According to PBE+D3, orthorhombic O2 Sr1 (Cmcm) has a CBM effective mass of 1.09 m_0.
At the GGA-PBE level, a nanosheet of Te2 V1 (bilayer, parallel stacking, Te above a hollow site) shows a maximum spin magnetic moment on a single atom of 0.936 μ_B.
According to PBE+D3(BJ), a nanosheet of Br1 Hf2 I1 N2 (two monolayers stacked with a 180° twist, iodine above hafnium) has a unit-cell parameter a of 3.639 Å, an average nearest-neighbour interatomic distance of 2.415 Å, a height difference Δz between the highest and lowest atoms of 16.82 Å and a spacing d between monolayer centers in the bilayer of 10.09 Å.
According to r²SCAN, CsCuS2 (Cmcm) has a unit-cell parameter a of 6.221 Å, a cell length b of 13.65 Å, a lattice constant c of 6.649 Å, a calculated density of 3.065 g/cm³, an average nearest-neighbour interatomic distance of 2.532 Å and an average distance between Cs and its 8 nearest neighbours of 3.660 Å.
At the PET-MAD-S 1.6+D3(BJ) (machine-learned potential) level, a nanosheet of In1 Te1 (bilayer, 180° twist, Te on top of Te) shows a bilayer binding energy of 0.164 J/m^2.
At the LDA level, a nanosheet of Se1 Te1 Zr1 (two monolayers stacked with a 180° twist, selenium above zirconium) shows a work function of 5.18 eV.
According to GGA-PBE, triclinic Mg1 S6 Si2 Zn1 (P1) (superlattice period 2 + 2) has a hole effective mass (harmonic mean over directions) of 1.720 m_0.
As measured, GeO2 (P42/mnm) has a formation enthalpy of -580 kJ/mol (α, tetragonal). According to GGA-PBEsol, rutile GeO<sub>2</sub> (P4<sub>2</sub>/mnm) has a formation energy from the elements of -1.79 eV atom⁻¹.
At the HSE06 level, a nanosheet of Co1 I2 (two stacked monolayers, same orientation, iodine above deeper-lying iodine) (remark: doubtful: this k-mesh is coarse for a metal) shows a work function of 5.32 eV.
At the GGA-PBEsol level, tetragonal Nb1 Ru4 Ta1 Ti2 (P4/mmm) (superlattice period 1 + 1) shows a volume per atom of 14.8 Å3/atom.
According to r²SCAN, ZrTiMo2N4 (Pmm2) (2 + 2 superlattice) has a D(E) averaged from about 0.4 eV below to about 0.4 eV above E<sub>F</sub> of 0.480 states/eV per atom.
At the SCAN level, a nanosheet of Nb1 S2 (two monolayers stacked with a 180° twist, sulfur above niobium) shows a work function of 5.43 eV.
At the PBE+D3(BJ) level, a nanosheet of Sb2 Te3 (bilayer, 180° twist, Te on top of Te) shows an EA of 4.16 eV.
At the GGA-PBE level, tetragonal Co1 La2 Mn1 Si2 (P-4m2) (remark: doubtful: it includes the strain energy of another functional's geometry) shows a formation energy from the elements of -0.56 eV atom⁻¹.
At the PET-MAD-S 1.6 (machine-learned potential) level, monoclinic Al3 As2 Ga3 P2 Sb2 (Pc) (superlattice period 2 + 2) shows a volume per atom of 23.9 Å3/atom.
According to PBE+D3(BJ), Tl2Al2SSe3 (P3m1) has a formation energy from the elements of -0.40 eV atom⁻¹.